We ran PBE+D3(BJ) on a neutral Sn-on-C antisite (next to 3 Si and 1 Sn) in GeSi₂C₂Sn in P3m1, trigonal (24-atom cell, from the pure elements) (remark: doubtful: it includes the strain energy of another functional's geometry) and found that its ΔEf is 0.65 eV.
We ran r²SCAN on Hg substituting for Ag in AgAlTe2 in I-42d (12.5% Hg) (remark: doubtful: the moment doesn't fit the electron count, so bands are partly filled on this k-mesh) and found that its total spin moment ms of the cell is 0.501 Bohr magnetons and its largest on-site spin moment is 0.129 Bohr magnetons.
When the (0001) surface of A-type Y2O3 in P-3m1 (17.3 Å film) is calculated with GGA-PBEsol, the surface energy per unit area is 0.86 J m⁻². As measured, Y2O3 (cubic, Ia-3) has a mean surface energy of 1.66 J/m² (surface enthalpy).
When the SnSi₃CGe₃ (010) surface in Cm, monoclinic (5.8 Å film) is calculated with GGA-PBEsol, the surface energy per unit area is 1.08 J m⁻².
We ran GGA-PBEsol on a (010)-oriented surface of sodium cuprate(III) in C2/m, monoclinic (8.3 Å film) (remark: doubtful: it includes the strain energy of another functional's geometry) and found that its surface energy per unit area is 1.66 J m⁻².
When the CuAgTi₄ (110) surface in P4/mmm, tetragonal (6.2 Å film) is calculated with GGA-PBEsol, the work function Φ is 3.99 eV.
We ran r²SCAN+D4 on an ultrathin sheet of GaInSe₂ in R3m, rhombohedral (3 layers) (remark: doubtful) and found that its conduction band minimum below the vacuum level is 4.81 eV.
We ran GGA-PBEsol on the NiPdSi₂ (010) surface in Pmn2₁, orthorhombic (16.1 Å film) and found that its nearest-neighbor distance averaged over all atoms is 2.330 Å, its geometric slab thickness excluding atomic radii is 14.90 Å and its smallest interatomic separation is 2.251 Å.
We ran LDA on the (11-20) surface of CoCu in R-3m (8.6 Å film) and found that its density of states N(E) averaged over approximately EF ± 0.2 eV is 1.121 states/eV per atom, its spin polarization P close to the Fermi level is -67.42 % and its largest on-site spin moment is 1.712 Bohr magnetons.
When Si on the B site (site 1 of 3) in Al₂B₃N₄P in Imm2, orthorhombic (16.7% Si) is calculated with GGA-PBE, the lattice parameter a is 2.977 Å, the lattice constant b is 2.974 Å, the c lattice constant is 20.98 Å, the average bond length at the dopant site (4 nearest neighbors) is 1.827 Å and the change in average atomic volume is 4.225 %.
We ran GLLB-SC on Sb₂SeSI₂ in Pmc2₁, orthorhombic and found that its electron effective mass m* is 0.36 m0.
We ran LDA on TiSn2S3Se3 in P3m1 and found that its single-crystal elastic constant C33 is 35.92 GPa, its single-crystal elastic constant C44 is 13.41 GPa and its Poisson's ratio (Voigt–Reuss–Hill average) is 0.244.
When a neutral Sb vacancy in AlInSb₂ in P4̄m2, tetragonal (under +1% of biaxial strain in the (001) plane, 32-atom cell) is calculated with GGA-PBE, the theoretical width of the largest electronic gap close to EF is 0.462 eV and the theoretical E_gap (HOMO-LUMO) is 0.000 eV.
We ran GGA-PBEsol on RuWO₄ in P4̄2₁m, tetragonal and found that its density of states N(E) averaged over approximately EF ± 0.4 eV is 0.285 states/eV per atom.
When a neutral Sb vacancy in skutterudite cobalt triantimonide (32-atom cell) is calculated with GGA-PBE, the largest on-site spin moment is 0.384 Bohr magnetons.
We ran HSEsol on the beta-beryllium oxide (001) surface (8.1 Å film) and found that its ionization potential (IP) is 8.29 eV.